First-principles data

Pt2 Se6 Ta1 (space group P-3m1), niobium at the tantalum position, 1 of 4 replaced | DFT (r2SCAN) (remark: doubtful: it includes the strain energy of another functional's geometry) | substitution energy -0.21 eV
Ir1 Nb1 Ni1 Zn1 (space group I-4m2), aluminum at the nickel position, 1 of 8 replaced | r²SCAN+rVV10 | substitution energy 0.20 eV
PbFCl-type yttrium sulfofluoride, tellurium at the sulfur position, 1 of 8 replaced | DFT (LDA) (remark: doubtful: it includes the strain energy of another functional's geometry) | substitution energy 2.58 eV
Zr4InN2 (space group Cmcm), Cd substituting for In, 1 in 4 | PET-OMat-S (machine-learned potential) | substitution energy 0.33 eV
Ir9 Pd1 W2 (space group P4/mmm), copper at the palladium position, 1 of 4 replaced | PET-OMat-S (machine-learned potential) | substitution energy 0.00 eV
ordered Cd0.4Zn0.6S0.2Se0.8 (space group R3m), indium at the cadmium position (next to 3 S and 1 Se), 1 of 8 replaced | DFT (r2SCAN) | substitution energy 1.23 eV
Sc5Co2Au (space group Fmmm), Ni substituting for Au, 1 in 4 | r²SCAN+rVV10 | substitution energy 1.25 eV
Sc2Se3 (scandium sesquiselenide) (space group C2/c), titanium at the scandium position (site 1 of 2), 1 of 12 replaced | hybrid DFT (HSE06) (remark: doubtful: it includes the strain energy of another functional's geometry) | substitution energy 1.63 eV
As2 Ir2 Sr1 (space group I4/mmm), silicon at the arsenic position, 1 of 10 replaced | BEEF-vdW | substitution energy -0.54 eV
ordered Zr0.5Ti0.5Se2 (space group P2/m), scandium at the zirconium position, 1 of 4 replaced | DFT (LDA) (remark: doubtful: it includes the strain energy of another functional's geometry) | substitution energy -0.17 eV
Hf2TaSSe5, Bi substituting for Ta in a sheet, 1 in 5 | hybrid DFT (HSE06) (remark: doubtful) | substitution energy 1.41 eV
ordered ReS0.5Se1.5 (space group P-1), antimony at the selenium position (site 2 of 3), 1 of 18 replaced | MS-B86bl (remark: doubtful: it includes the strain energy of another functional's geometry) | substitution energy 1.74 eV